| compound | system | method | remark | log10 of an upper bound on the total one-step unimolecular decomposition rate in s⁻¹ (100 °C) | log10 of an upper bound on the total one-step unimolecular decomposition rate in s⁻¹ (200 °C) | log10 of an upper bound on the total one-step unimolecular decomposition rate in s⁻¹ (300 °C) | log10 of an upper bound on the total one-step unimolecular decomposition rate in s⁻¹ (400 °C) | temperature at which an upper bound on the total one-step unimolecular decomposition rate reaches 0.01 s⁻¹ [°C] |
|---|---|---|---|---|---|---|---|---|
| gaseous cyclo[C(CCH2)CHCHCHCH] | at 10 Pa with 100 Pa N2 as the bath gas | unimolecular rate theory on ωB97M-V//PBE0-D3(BJ) | this method missed its lab check on main-group rates; faster routes may be missing | -31.1 | -20.9 | -14.3 | -9.6 | 660 |
| gaseous Ir(EtCp)(chd) | 10 Pa in 100 Pa of N2, chd: 1,3-cyclohexadiene | unimolecular rate theory on CCSD(T)//PBE0-D3(BJ) | the same calculation in ωB97M-V missed its lab check on main-group rates; faster routes may be missing | -28.2 | -18.1 | -11.6 | -7.0 | 555 |